{"formula": "monoclinic Co₂La₂SiGeP₂", "sg": "P2₁/m", "case": "ferromagnetically ordered", "xc": "PBEsol", "V/N [Å³ per atom]": 18.6}
{"formula": "tetragonal NiRh₅Ir₄", "sg": "P4/mmm", "xc": "SevenNet-0 (machine-learned potential)", "enthalpy of formation [eV atom⁻¹]": 0.03}